DFT results

orthorhombic Cs₅Sr in Cmmm
functional: r2SCAN meta-GGA
energy of formation: 0.07 eV per atom

tetragonal niobium dioxide(101) surface in I4₁/amd, terminated by O over NbO
functional: r2SCAN meta-GGA
outer atoms move out from slab middle (O): -0.03 Å